First-principles data

[r²SCAN] Li2AcBS4 (space group I-42m): calculated direct band gap = 2.276 eV
[mBJ] MgHgZn4S6 (space group P3m1), neutral Mg-on-Zn antisite (Mg_Zn) (site 4 of 4), calculated in a cell of 36 atoms: calculated widest gap in the density of states around EF = 2.196 eV, calculated energy gap between occupied and unoccupied states = 2.196 eV
[r2SCAN+rVV10] FeRh2Pt (space group P4/mmm), neutral Rh-on-Pt antisite (Rh_Pt), 32-atom cell, μi = μi(pure element): defect formation enthalpy ΔHf = 0.43 eV
[PBEsol] FrTlCl3 (space group Fm-3m) (remark: without LO-TO splitting): maximum zone-center phonon frequency (no LO-TO splitting) = 223 cm-1
[HSE06+SOC] Na2YScSe4 (space group P2/m), neutral Y-on-Na antisite (Y_Na) (site 1 of 2), calculated in a cell of 32 atoms (remark: doubtful: the run may have ended in a false, metastable or unconverged electronic or spin state): calculated widest gap in the density of states around EF = 1.749 eV, calculated energy gap between occupied and unoccupied states = 0.000 eV
[r2SCAN+D3(BJ)] InSb2Se3 (space group P-3m1), neutral Sb vacancy (3-fold site), 48-atom cell: mean radial displacement of the defect's first coordination shell (positive outward) = -0.166 Å, greatest distance moved by any host atom = 0.179 Å
[r²SCAN] Sc2VPt9 (space group P4/mmm): near-Fermi-level density of states (DOS, window half-width ≈ 0.4 eV) = 0.595 states/eV per atom, spin polarization near the Fermi level = 22.09 %
[HSE06] Ta6CrRu (space group I4/mmm), (100) facet, 8.9 Å thin film: work function = 4.74 eV
[HSE06] Y2CuAl3 (space group Cm), (010) facet, 6.6 Å thin film: work function = 3.91 eV
[vdW-DF-cx] V5Cu (space group Cmmm), (010) facet, 18.0 Å thin film: work function = 4.39 eV
[r²SCAN] Ca4AgCuN2 (space group Amm2), (010) facet, 7.0 Å thin film: mean nearest-neighbour (NN) spacing = 2.326 Å, extent of the slab's atomic coordinates along the surface normal = 5.833 Å, shortest interatomic distance d_min = 2.195 Å
[PBEsol] ScAsTe (space group P4/nmm), Si incorporated on the As sublattice (Si_As), sublattice concentration 1/8 (remark: doubtful): substitution energy = 0.51 eV
[MS-B86bl] LaCu6In6 (space group C2/m), Pb incorporated on the In sublattice (Pb_In) (site 2 of 3), sublattice concentration 1/12: near-Fermi-level density of states (DOS, window half-width ≈ 0.4 eV) = 0.285 states/eV per atom
[LDA] Zr2Pt3Se10 (space group C2/m), freestanding sheet, 2L: E_vac − E_CBM = 4.95 eV
[r²SCAN] AgNi3In (space group C2/m) (remark: doubtful: it includes the strain energy of another functional's geometry): ΔHf = 0.10 eV per atom
[HSE06] NiB4 (space group R-3m), (11-20) facet, 7.2 Å thin film: work function = 5.19 eV